DFT results

[PBEsol on HSE06 bands + SOC] cubic BeTe (beryllium telluride) [F-43m], at 2 GPa: orientation-averaged electron mobility at 300 K = 544.5 cm2/V·s, one-third of the trace of the hole mobility tensor at 300 K = 757.1 cm2/V·s [measured: BeTe (zincblende, F-43m) at ambient pressure: hole mobility = 20 cm²/(V s) (298 K)]
[PBEsol on HSE06 bands + SOC] rhombohedral InScN2 [R3m], -1.6% biaxial strain in the (0001) plane: orientation-averaged electron mobility at 300 K = 644.1 cm2/V·s, 300 K electron mobility averaged within the strain plane = 671.0 cm2/V·s, μe at 300 K (⊥ strained plane) = 590.2 cm2/V·s, one-third of the trace of the hole mobility tensor at 300 K = 24.86 cm2/V·s, average hole mobility in the strained plane at 300 K = 35.01 cm2/V·s, mobility of holes along the normal to the strained plane at T = 300 K = 4.562 cm2/V·s